DFT results

[r2SCAN+rVV10] 4H-SiC (0001) surface with the remaining sites H-covered, reaction SiH2Cl2(g) → SiH2Cl* + Cl* (dissociative adsorption) at two neighbouring top atoms (bare Si and bare Si), 0.98 nm² simulation cell (remark: not checked against measurements; its electronic state is in doubt): reactant adsorption energy (negative if bound) = -0.28 eV, energy of the product relative to the separated reactants = -3.02 eV
[ωB97M-V//r2SCAN+rVV10 with a CCSD(T) cluster correction] H-terminated Si(100)-(2×1), one H per dimer atom, etch step (*Si)2(*SiH)SiF + HCl(g) → (*Si)2SiClF + *SiH2 (HCl breaking the Si-Si dimer bond), in-plane supercell area: 1.18 nm2 (remark: not checked against measurements): reactant adsorption energy before reaction (negative means binding) = -0.23 eV, E(product) − E(separated reactants) = -1.14 eV
[rev-vdW-DF2//r2SCAN+rVV10] hydroxylated (101) surface of α-cristobalite SiO2, 4.9 OH nm⁻², all single silanols, reaction O-AlMe(OiPr)* + H2O → O-Al(OH)(OiPr)* + CH4 (co-reactant's ligand exchange; following O-H* + AlMe2(OiPr) → O-AlMe(OiPr)* + CH4; the grafted Al is bonded to one O and one OH of the surface), 1.63 nm² simulation cell (remark: not checked against measurements): reactant adsorption energy (negative if bound) = -0.85 eV, E_rxn (separated products vs. separated reactants) = -1.40 eV, energy of reaction from isolated reactants to adsorbed products, before any product desorbs = -1.53 eV, product desorption energy = 0.14 eV
[rev-vdW-DF2//r2SCAN+rVV10] clean Si0.5Ge0.5(001)-(2×1) with ain-plane = a_Si (ε = −2.0%), reaction SiH3CH3(g) → SiH2CH3* + H* (dissociative adsorption) at the two atoms of one dimer (bare Ge and bare Ge), 2.36 nm² simulation cell (remark: not checked against measurements; one random arrangement of the alloy): reactant adsorption energy (negative if bound) = -0.43 eV, energy of the product relative to the separated reactants = -1.25 eV
[HSE06-D3(BJ)//r2SCAN+rVV10 with a ωB97M-V cluster correction] Ge(111), with one H on each top Ge atom, etch step (*Ge)3GeH + NH3(g) → (*Ge)2GeH(NH2) + *GeH (NH3 breaking the Ge-Ge back bond), 1.25 nm² cell (remark: not checked against measurements): E_ads of the reactant (negative if bound) = -0.15 eV, E(product) − E(separated reactants) = 1.22 eV
[HSE06-D3(BJ)//r2SCAN+rVV10] bare monoclinic HfO2(-111), etch step *HfF + HF(g) → *HfF-F + H (on 1 O) (HF splitting its H-F bond; once the site has reacted with 1 HF), 1.31 nm² cell (remark: not checked against measurements): reactant adsorption energy before reaction (negative means binding) = -1.13 eV, E(product) − E(separated reactants) = -1.33 eV